Calculated properties

| Crystal | Symmetry | Case | Method | Remark | Result |
|---|---|---|---|---|---|
| hydroxylated monoclinic HfO2(-111), with 2.3 terminal OH and 2.3 bridging OH per nm² | - | band of the bend of OH bonded to two Hf (mixed with the antisymmetric Hf-O stretch of O bonded to three Hf; the 3rd highest in wavenumber of 4 such; one mode per cell) at the reacting site after the step O-HfCl3* + H2O → O-HfCl2(OH)* + HCl (earlier: HfCl4 binds at O-H and loses Cl as HCl), 1.3 nm² cell | DFT-PBEsol | not checked against measurements; the product may have lower forms; rough, from few k-points | IR band intensity per simulation cell (sum over both field directions parallel to the surface) 360 km/mol |
| boron nitride | F-43m | B-site vacancy (V_{B}), total magnetic moment 1 μB for q = -2 and 0 μB for q = -3 | HISS | this method missed its lab check | (2-/3-) triple acceptor level above the valence band 3.91 eV; (2-/3-) triple acceptor level below the conduction band 2.74 eV |
| hydroxylated α-cristobalite SiO2(101) (single silanols, 4.9 OH/nm²) | - | band of the Si-O stretch of OH bonded to Si (mixed with the motion of the slab's own bonds; 2 modes per cell) at the reacting site before the step O-HfCl3* + iPrOH → O-HfCl2(OiPr)* + HCl (earlier: HfCl4 binds at O-H and loses Cl as HCl), 1.6 nm² per periodic cell | r²SCAN+rVV10 | not checked against measurements | absolute IR intensity A per cell (E-field perpendicular to the surface) 15 km/mol |
| amorphous In-Ga-Zn oxide (In:Ga:Zn = 5:1:6) | - | O atom (neighbours Zn at 1.97 Å (which has 5 O), Zn at 1.99 Å (5 O), Zn at 2.01 Å (5 O), In at 2.17 Å (5 O); 2.9 Å from the defect) at an O vacancy holding one H (charge 0; as H on metal; the missing O was bonded to 1 In, 1 Ga and 2 Zn; nearest metals Ga at 1.6 Å, In at 2.0 Å, Zn at 2.6 Å, Zn at 2.7 Å and Zn at 2.7 Å) | HSE06 on r²SCAN geometries | a learned potential made the glass; it may ionize in a larger cell; this form is never the stable one in HSE06 | s-like net spin within the atom's PAW radius 0.006 electrons; p contribution to the atom's net spin in its projector augmented-wave (PAW) sphere 0.058 electrons |
| aluminum nitride | - | Co substituting for Al (Co_{Al}), total magnetic moment 4 μB for q = 0 and 3 μB for q = -1 | hybrid DFT (HSE06) | such values missed their lab check | lattice relaxation energy in charge state 0, starting from the relaxed structure of charge state -1 0.66 eV; Huang–Rhys factor S for relaxation in charge state 0 from the geometry of charge state -1 7.7; effective vibrational energy ħΩ of the charge 0 state along the 0/-1 configuration coordinate 78 meV; lattice relaxation energy in charge state -1, starting from the relaxed structure of charge state 0 0.66 eV; Huang–Rhys factor S for relaxation in charge state -1 from the geometry of charge state 0 7.9; effective vibrational energy ħΩ of the charge -1 state along the 0/-1 configuration coordinate 75 meV |
| gaseous 2,2,2-trifluoroethanol (CF3CH2OH) | - | F atom (bonded to C; one of 3 alike), molecule in vacuo | all-electron r²SCAN ΔSCF on r²SCAN+rVV10 geometries | - | chemical shift ΔEb of the fluorine 1s binding energy relative to fluorine bonded to hydrogen in HF vapour -0.11 eV |
| added F atom at a regular Si-Si bond near the Si4O5N2/Si(001) interface | - | 0.1 Å from interface 2 on the amorphous Si4O5N2 side | DFT (r2SCAN) | one site in one model; a lower state of another sort isn't counted; the defect moves or rebonds away from this site; includes a wider rearrangement of the stack; its depth differs with its charge; not checked against measurements | binding energy Eb with respect to a free F atom (EF at the Si CBM, Eb > 0 if bound) 4.26 eV |
| adsorbate-free Cu(100) | - | C atom (bonded to O and Mo, and to 2 Cu of the surface; one of 2 alike) of intact adsorbed Mo(CO)6, coverage 0.99 × 10¹⁴ cm⁻² | r²SCAN+rVV10 | at best metastable, as a reacted form is lower | r(C-O) 1.23 angstrom; r(C-Mo) 2.27 angstrom; shortest adsorbate–surface C–Cu distance 1.99 angstrom; longest C–Cu(surf) bond length 2.03 angstrom; perpendicular height above the outermost heavy atom of the adsorbate-free substrate 1.4 angstrom |
| cleavage of adsorbed N2H4 into 2 surface-bound NH2 fragments on the (211) surface of rhodium already carrying 1.7 acetylacetonate groups per square nanometer | - | 1.78 nm² cell, acac: acetylacetonate | RPBE//rev-vdW-DF2 | the clean surface's cell may differ in width | transition-state energy relative to that on the clean surface, both referenced to the gas phase 0.19 eV |
| Zn-doped antipolar orthorhombic Pbca Hf0.5Zr0.5O2 with 3.12% Zn on the cation sites and 1.56% charge-compensating O vacancies on the O sites | - | film constrained in plane to the (001) net of the polar phase, biaxially strained by -2%, own lowest-energy orientation, alloy modeled by one Zr16Hf15ZnO63 SQS | r²SCAN+rVV10 | - | mean Bader charge on Zn atoms 1.37 e; mean Bader charge on Hf atoms 2.73 e; mean Bader charge on Zr atoms 2.69 e; mean Bader charge on O atoms -1.35 e |
| amorphous In-Zn-O with In:Zn = 1:5 | - | O atom (bonded to 1 In and 3 Zn; 2.87 Å from the defect) at an O vacancy with one H 2.2 Å away (charge -1; as H on metal; the missing O was bonded to 4 Zn; the metals nearest to the vacant site are Zn at 1.6 Å, Zn at 1.6 Å, Zn at 1.9 Å, Zn at 2.3 Å and Zn at 3.4 Å) | DFT (r2SCAN) | such values missed their lab check; a learned potential made the glass; it may ionize in a larger cell; metals trap two of the electrons, and in HSE06 such forms are almost never as stable as charge +1 | NQCC C_Q for ¹⁷O 2.99 MHz; quadrupole asymmetry parameter η 0.53 |
| HfSiO4 | I41/amd | Sc on Hf's site, charge +1, spin 1, about C1 symmetry, nucleus: O with 1 Si at 1.71 Å, 1 Sc at 2.29 Å and 1 Hf at 2.40 Å, with the most spin | r²SCAN on HSE06 geometries | a lower, rearranged state exists; in a test radical the isotropic part was over 25% off the all-electron value | a_iso(¹⁷O) -33.5 MHz; electron–nuclear dipolar coupling constant T for ¹⁷O (A∥ = A_iso + 2T) -43.4 MHz |
| gaseous SnF4(AsH3) | - | name: (arsine)tetrafluorotin | binary-encounter-Bethe (BEB) theory on G0W0 levels//ωB97X-D3(BJ) | not checked against measurements | total electron impact ionisation cross-section at 15 eV 0.311 Å²; total electron impact ionisation cross-section at 20 eV 2.65 Å²; total electron impact ionisation cross-section at 30 eV 6.62 Å²; total electron impact ionisation cross-section at 50 eV 10.5 Å²; total electron impact ionisation cross-section at 70 eV 11.8 Å²; total electron impact ionisation cross-section at 100 eV 12.1 Å² |
| amorphous Ga-Zn oxide (Ga:Zn = 5:1) | - | Ga atom (bonded to 4 O at 1.83 to 1.87 Å) (the highest in coupling of 3 such), defect-free, quenched sample 4 | HSE06 on r²SCAN geometries | such values missed their lab check; a learned potential made the glass | quadrupole interaction constant C_Q of the ⁷¹Ga nucleus 14.9 MHz |
| trinickel silicide | Pm-3m | Os impurity, rich limits from the elemental reference phases or the onset of spontaneous vacancy formation, neglecting secondary compound phases | optB86b-vdW on r²SCAN geometries | not checked against measurements; this route is in doubt | equilibrium activation energy for diffusion by the interstitial mechanism, relative to its most stable site (Ni-rich limit) 4.34 eV; equilibrium activation energy for diffusion by the interstitial mechanism, relative to its most stable site (Si-rich limit) 4.88 eV |
| O vacancy holding one H in amorphous In-Ge oxide (In:Ge = 5:1) | - | H attached to In (1.70 Å) and a second In (2.15 Å), 2.61 Å from the closest O, charge state q = -1 | DFT (r2SCAN) | a learned potential made the glass; this method's wavenumbers just missed their lab check | highest harmonic vibrational frequency of H 1831 1/cm; QTAIM charge of H -0.35 e |
| PF adsorbed on Mo/Si-terminated tetragonal MoSi2(110) | - | - | rev-vdW-DF2 | this method missed its lab check | formation energy relative to HF(g), PH3(g) and H2(g) -1.44 eV |
| pristine (110) surface of rutile GeO2 | - | ordered monolayer of the alcohol C12H26O (R-OH → RO* + H*, R = dodecyl, H* on a surface anion), molecular coverage 4.2 nm⁻², 3 per periodic cell | optB88-vdW on rev-vdW-DF2 geometries | not checked against measurements; sensitive to the slab's thickness; protons moved, so the layer isn't quite the equation's product | ΔE_rxn per molecule (vs uncoated surface + gas, negative if favourable) -2.66 eV |
| the aqueous cleavage of the Si-O bond of SiF3-OAl(OH)3⁻ (a cluster model of a silicate of Al) by H3PO4 | - | 3 further explicit waters, etchant at 1 mol/L, associative path | ωB97M-V/SMD//B3LYP-D4 | this method missed its lab check; in ωB97M-V/SMD it lies below a neighboring minimum, so is no barrier from that side; includes the metal's uptake of water; the metal may hold too few waters; forms with a further bridge, which can be much lower, were left out | G(TS2) − G(separated reactants) for H transfer at 25 °C 10.4 kJ/mol |
| Al/Cl co-substituted polar orthorhombic ZrO2, Al at 3.12% of the cation sublattice and Cl at 1.56% of the anion sublattice | - | unstressed, one Zr31AlO63Cl special quasi-random structure, single-domain, long axis labelled 1, positive 3 along the polarization relative to the fluorite parent phase | DFT (r2SCAN) | not checked against measurements | elastic stiffness C44 83 GPa; elastic stiffness C55 69 GPa; elastic stiffness C66 108 GPa |
| 1T-hafnium disulfide | - | Pt substituting for Hf (Pt_{Hf}) | G0W0@r²SCAN + r²SCAN+rVV10 relaxation energies | spin-orbit coupling matters here, and is left out; less sure for a partly filled d or f shell; a charge may not be stable; not converged with the cell's size; not checked against measurements | (0/-) acceptor level above the valence band 2.05 eV |
| gas-phase dissociation Cu(acac)(NMe3)⁺ → Cu(NMe3) + acac⁺ (rearranged) | - | acac: acetylacetonato | ωB97M-V//ωB97X-D3(BJ) | not checked against measurements; the double hybrid and the other functionals disagree | ΔE of dissociation at 0 K 6.02 eV |
| AlSc | Pm-3m | vacancy-assisted Mg migration, replacing scandium, with a scandium-site vacancy as its partner | optB86b-vdW on r²SCAN geometries | not checked against measurements | solute–vacancy binding energy (positive = attractive) 0.05 eV |
| nickel monoaluminide | Pm-3m | adsorbed F* on the (110) facet, unreconstructed vicinal (5 4 -1) surface, steps along [1-11], terrace width 10.5 Å, one F per 9.9 Å of step length, F at a step site, bound to 1 step-edge Al | DFT-PBEsol | converged only to about 0.04 eV | WF shift vs. the pristine surface 0.24 eV |